Computed values

When N on O's site next to interstitial F in monoclinic ZrO2 (P21/c) (charge -1, spin 1/2, on the O site with 3 Zr at a mean 2.09 Å, about C1 symmetry, nucleus: Zr with 6 O at 2.07 to 2.35 Å, 1 N at 2.13 Å and 1 F at 2.54 Å, 2.13 Å from the atom with the most spin) is calculated with r2SCAN on HSE06 geometries (remark: this charge is never the stable one), the quadrupolar coupling constant of ⁹¹Zr is -49.0 MHz and the spin density integrated over the atom's Voronoi cell is -0.004 electrons.
We ran DD-PBE0 on HSE06 geometries on the gallium–vacancy complex (Ga_Hf–V_O) in ZrHfO4 (Pc) (polar orthorhombic phase, Hf and Zr in alternate (001) planes, charge 0, spin 1/2, on the O site with 2 Hf and 1 Zr at a mean 2.11 Å, about C1 symmetry, nucleus: Zr with 6 O at 2.01 to 2.19 Å, 3.98 Å from the atom with the most spin) (remark: this charge is never the stable one) and found that its quadrupolar coupling constant of ⁹¹Zr is -73.5 MHz and its spin density integrated over the atom's Voronoi cell is 0.070 electrons.